| Compound | Symmetry | Case | Theory | Remark | Result |
|---|---|---|---|---|---|
| Ge11Si5 | Cm | P substituting for Ge (site 8 of 11), 1 in 33 | DFT-HSE06 | doubtful | calculated largest energy gap near the Fermi level 0.653 eV |
| CoRhF6 (11-20) | #148 | d_slab = 9.9 Å | DFT-HSE06 | - | maximum atom-resolved spin moment 3.273 Bohr magnetons |
| Ti2Co3Si | #194 | - | r2SCAN+rVV10 | doubtful: it includes the strain energy of another functional's geometry | heat of formation -0.53 eV atom⁻¹ |
| CaSc4Pd5 | - | (110)-oriented slab, ca. 9 Å thick, in the ordered crystal's own setting | DFT-PBEsol | - | calculated E_gap 0.00 eV |
| Ni5Sn (100) | #65 | d_slab = 3.7 Å | DFT-PBEsol | - | average nearest-neighbor distance 2.399 angstrom; distance between the top and bottom atomic planes of the slab 2.873 angstrom; shortest nearest-neighbor distance 2.337 angstrom |
| MnAlGe | #62 | Mn_Ge⁰ center, 24-atom supercell, elemental reference states | PET-OMat-S (machine-learned potential) | - | formation energy 0.54 eV |
| PtPd3Ni4Si8 | #6 | V_Pd⁰ center (site 1 of 3), 32-atom supercell, elemental reference states | DFT-r2SCAN | - | formation energy 2.43 eV |
| Au2Ag3 | - | (100)-oriented slab, thickness of about 10 Å, with substitution of the outermost Ag by Cu | HSEsol | doubtful | work function Φ 4.84 eV |
| Cu4Zn2TiGeS8 | #6 | - | DFT-HSE06 | - | calculated E_gap 2.02 eV |
| HfNi2As2 | #164 | - | DFT-HSE06 | doubtful: it includes the strain energy of another functional's geometry | heat of formation -0.67 eV atom⁻¹ |
| Ti4Co5Cu | P4/mmm | (110) surface, 8.4 Å film | DFT-r2SCAN | - | work function Φ 4.40 eV |
| ZnTiO3 (010) | #36 | d_slab = 13.7 Å | DFT-HSE06 | - | average nearest-neighbor distance 1.887 angstrom; distance between the top and bottom atomic planes of the slab 11.84 angstrom; shortest nearest-neighbor distance 1.844 angstrom |
| ScGe2 | #63 | - | DFT-r2SCAN | - | D(E) averaged from about 0.2 eV below to about 0.2 eV above E_F 0.377 states/eV per atom |
| FeSb2O6 | #136 | - | DFT-PBEsol | - | volume 11.6 A^3/atom |
| GaAlBN3 | Cmc21 | neutral B interstitial, 24-atom cell | r2SCAN+D3(BJ)-ATM | - | net spin magnetisation per cell 1 Bohr magnetons; maximum atom-resolved spin moment 0.122 Bohr magnetons |
| Ta4Mo | - | (100)-oriented slab, thickness ≈ 11 Å, indexed as {210} in the underlying cubic cell, Nb substituted for the outermost Ta | DFT-PBEsol | - | average nearest-neighbor distance 2.703 angstrom; distance between the outermost atomic planes 9.813 angstrom; first-neighbor distance from a substitutional site to the film's host atoms 2.671 angstrom |
| Mg14YSc | #123 | Y_Sc⁰ center, 64-atom supercell, elemental reference states | DFT-r2SCAN | - | formation energy -0.26 eV |
| HfZrBi | Pnma | Pb substituting for Bi, 1 in 8 | optB88-vdW | - | D(E) averaged from about 0.4 eV below to about 0.4 eV above E_F 0.835 states/eV per atom |
| La6RhCo (11-20) | #148 | d_slab = 10.1 Å | DFT-PBEsol | - | D(E) averaged from about 0.2 eV below to about 0.2 eV above E_F 1.290 states/eV per atom |
| Al3B4N7 | #160 | C_N center (site 2 of 7), 14.3% C-doped | DFT-r2SCAN | - | lattice constant a 2.834 angstrom; c 49.16 angstrom; average nearest-neighbor distance at the 4-coordinate dopant site 1.936 angstrom; ΔV_atom/V_atom 3.726 % |
| BaCaAu2 | P4/mmm | Sr substituting for Ca, 1 in 8 | DFT-HSE06 | doubtful: it includes the strain energy of another functional's geometry | ΔE_sub 0.13 eV |
| AlNbO4 | #13 | - | HSE03 | - | effective mass of electrons 1.29 m0 |
| Zr6Co6Li2Ni | #71 | - | DFT-PBEsol | - | D(E) averaged from about 0.4 eV below to about 0.4 eV above E_F 0.898 states/eV per atom; mixing enthalpy with respect to Immm Zr2Co2Li and Immm Zr2Co2Ni -1.634 meV/atom |
| TaPd2Cu (110) | #123 | d_slab = 6.0 Å | DFT-HSE06 | - | calculated E_gap 0.00 eV |